Simulation summary

formula & symmetry & method & result & experiment \\
\hline
Pb4MgS2Se3 & R-3m & DFT-HSE06 & Debye temperature from elastic constants 224.2 K & - \\
ZrIrSi & Pnma & HISS & theoretical E$_{gap}$ 0.00 eV & band gap 0 eV (C37 (Co2Si type), a metal, no gap) \\